## MgLu3N (space group Pm-3m)
OFR2 results
density of states within about 0.2 eV of the Fermi energy: 1.044 states/eV per atom

## K2NaCaF6 (space group Fm-3m), at 6 GPa
r2SCAN+D3(BJ) results
density of states within about 0.2 eV of the Fermi energy: 1.783 states/eV per atom

## orthorhombic Cu5Rh (space group Cmmm, #65), +3.6% shear strain between [100] and [001]
DFT-LDA results
density of states within about 0.2 eV of the Fermi energy: 0.472 states/eV per atom

## NiB (space group Cmcm), +1.5% shear strain between [010] and [100]
LDA (VWN) results
density of states within about 0.2 eV of the Fermi energy: 0.290 states/eV per atom
average Fermi velocity: 4.438 10⁵ m/s

## tetragonal ordered IrGa0.5Al0.5 (space group P4/mmm, #123)
BEEF-vdW results
density of states within about 0.2 eV of the Fermi energy: 0.435 states/eV per atom
average Fermi velocity: 3.390 10⁵ m/s
shear modulus (VRH average): 56.31 GPa
E_Hill: 155.4 GPa
elastic stiffness coefficient c11: 272.0 GPa
elastic stiffness coefficient c12: 175.5 GPa

## monoclinic PbGe (space group C2/m, #12), at 2 GPa
DFT (r2SCAN) results
density of states within about 0.2 eV of the Fermi energy: 0.113 states/eV per atom

## Y2Cu2In (space group Immm), on the lattice of Y2Ir2In
DFT (r2SCAN) results
density of states within about 0.2 eV of the Fermi energy: 0.727 states/eV per atom
isotropically averaged Drude plasma energy: 4.105 eV
directionally averaged resistivity–mean free path product: 14.50 10⁻¹⁶ Ω m²

## V4FeW3 (space group Im-3m), +3.6% shear strain between [110] and [001]
TASK results
density of states within about 0.2 eV of the Fermi energy: 0.445 states/eV per atom

## tetragonal IrPt2Si3 (space group P4/mmm, #123)
LAK results
density of states within about 0.2 eV of the Fermi energy: 0.395 states/eV per atom

## monoclinic Al5Cu (space group P2/m, #10), on the lattice of AgAl5
DFT (r2SCAN) results
density of states within about 0.2 eV of the Fermi energy: 0.367 states/eV per atom

## tetragonal Ta2CuSb3 (space group P-4m2, #115), on the lattice of CuZr2Sb3
DFT (r2SCAN) results
density of states within about 0.2 eV of the Fermi energy: 0.585 states/eV per atom

## Ag2CuSn (space group P2/m), on the lattice of Ag2CuAl
DFT (r2SCAN) results
density of states within about 0.2 eV of the Fermi energy: 0.269 states/eV per atom
average Fermi velocity: 10.61 10⁵ m/s
isotropically averaged Drude plasma energy: 8.158 eV
directionally averaged resistivity–mean free path product: 9.172 10⁻¹⁶ Ω m²

## monoclinic Nb2PtS4Se2 (space group C2/m, #12)
rVV10 results
density of states within about 0.2 eV of the Fermi energy: 0.189 states/eV per atom
shear modulus (VRH average): 22.07 GPa
E_Hill: 56.80 GPa
Poisson's ratio (Voigt–Reuss–Hill average): 0.287

## orthorhombic CrHf2N3 (space group Immm, #71), +1.5% biaxial strain in the (001) plane, other dimensions held
DFT (PBEsol) results
density of states within about 0.2 eV of the Fermi energy: 0.301 states/eV per atom
degree of spin polarisation around E_F: -24.37 %
largest atomic spin magnetic moment: 2.244 μB
average in-plane stress (σ_xx + σ_yy)/2 (tensile > 0): 8.651 GPa

## cubic AlTi (space group Pm-3m, #221), on the lattice of FeAl
HSEsol results
density of states within about 0.2 eV of the Fermi energy: 0.419 states/eV per atom
average Fermi velocity: 6.124 10⁵ m/s

## hexagonal Be (space group P6_3/mmc, #194)
hybrid DFT (HSE06) results
density of states within about 0.2 eV of the Fermi energy: 0.053 states/eV per atom